{"formula": "orthorhombic Ir₃CoBa₂As₄", "sg": "C222, orthorhombic", "xc": "PBEsol+SOC", "remark": "doubtful: it includes the strain energy of another functional's geometry", "E_mix (ref. BaIr₂As₂ and BaCo₂As₂, both I4/mmm) [meV per atom]": 7.414}